Q: What does r²SCAN give for Ni12IrPt3 (P4/mmm)?
A: The plasma frequency is 5.64 eV, the rms Fermi velocity is 3.33 ×10⁵ m/s, the resistivity times mean free path is 7.30 ×10⁻¹⁶ Ω m², the lowest plasma frequency is 5.45 eV, the highest plasma frequency is 5.73 eV and the resistivity times mean free path along best axis is 6.83 ×10⁻¹⁶ Ω m².